When B31 NiSi ((001) in-plane biaxial strain of +0.8%) is calculated with DFT-LDA, the DOS near E_F (about ±0.2 eV) is 0.261 states/eV per atom.
We ran DFT (PBEsol) on Cu1 In2 O6 Sn1 (P6̄m2, no. 187) ((0001) in-plane biaxial strain of +1%) and found that its DOS near E_F (about ±0.2 eV) is 0.238 states/eV per atom, its spin polarization ratio near the Fermi energy is 60.94 %, its maximum local spin moment is 0.523 μB, its elastic strain energy is 1.717 meV atom⁻¹ and its mean in-plane stress (negative in compression) is 2.393 GPa.
We ran RPBE on Ge2 Te5 V2 (P3̄m1, no. 164) (remark: doubtful) and found that its DOS near E_F (about ±0.2 eV) is 0.786 states/eV per atom.
We ran WC on rocksalt ZrP (at 7.5 GPa) and found that its DOS near E_F (about ±0.2 eV) is 0.442 states/eV per atom and its mean Fermi speed is 8.076 10⁵ m/s.
We ran PBE+D3(BJ) on S4 Sn1 V1 (P3̄m1, no. 164) (under uniaxial strain of -0.5% in the [11̄00] direction) (remark: doubtful) and found that its DOS near E_F (about ±0.2 eV) is 0.291 states/eV per atom and its spin polarization ratio near the Fermi energy is 91.21 %.
We ran DFT (PBE) on Al1 W1 (Cmcm, no. 63) and found that its DOS near E_F (about ±0.2 eV) is 0.608 states/eV per atom and its mean Fermi speed is 3.947 10⁵ m/s.
We ran DFT (PBEsol) on C1 Cr3 N4 Ta2 (Amm2, no. 38) (lattice parameters set to Ta₂Nb₃CN₄ values) and found that its DOS near E_F (about ±0.2 eV) is 0.484 states/eV per atom, its spin polarization ratio near the Fermi energy is 41.28 % and its maximum local spin moment is 1.266 μB.
We ran DFT-LDA on CaZn2 (Imma) and found that its DOS near E_F (about ±0.2 eV) is 0.527 states/eV per atom.
We ran r2SCAN meta-GGA on Ge2 Th1 (I4₁/amd, no. 141) ((001) in-plane biaxial strain of -2.25%) and found that its DOS near E_F (about ±0.2 eV) is 0.379 states/eV per atom, its elastic strain energy is 9.222 meV atom⁻¹ and its mean in-plane stress (negative in compression) is -3.174 GPa.
We ran DFT (PBEsol) on La1 Pd5 (P6/mmm, no. 191) and found that its DOS near E_F (about ±0.2 eV) is 0.828 states/eV per atom, its isotropic shear modulus μ (Hill approximation) is 54.16 GPa, its aggregate Young's modulus Y (VRH) is 145.0 GPa, its elastic tensor component C11 is 217.8 GPa, its elastic tensor component C12 is 120.2 GPa and its elastic tensor component C13 is 107.9 GPa.
When Bi1 O6 Sc1 Ti2 (R3, no. 146) (lattice parameters set to ScAl₂BiO₆ values) is calculated with LAK, the DOS near E_F (about ±0.2 eV) is 0.379 states/eV per atom, the spin polarization ratio near the Fermi energy is 94.30 % and the maximum local spin moment is 0.730 μB.
When Te (Pm3̄m, no. 221) is calculated with vdW-DF-cx, the DOS near E_F (about ±0.2 eV) is 0.563 states/eV per atom and the mean Fermi speed is 15.84 10⁵ m/s.